An O atom (neighbours Ga at 1.87 Å (which has 4 O), Zn at 1.88 Å (4 O), Zn at 1.92 Å (3 O); 2.94 Å from the defect) at an O vacancy (charge +1; the missing O was bonded to 3 In and 1 Zn; nearest metals In at 1.8 Å, Zn at 1.9 Å, In at 2.5 Å, In at 2.6 Å and Ga at 3.5 Å) in amorphous-phase InGaZnO₄ was studied in r²SCAN (remark: not checked against measurements; a learned potential made the glass; this form is never the stable one in HSE06), where its isotropic ¹⁷O hyperfine coupling equals -51.1 MHz, its principal ¹⁷O hyperfine value (smallest in size) equals -40.8 MHz, its principal ¹⁷O hyperfine value (middle in size) equals -40.9 MHz and its principal ¹⁷O hyperfine value (largest in size) equals -71.6 MHz.